First-principles data

## CaIrGe₃ (calcium iridium germanide) (space group I4mm)
r2SCAN meta-GGA results
net moment: 0.00 μB/atom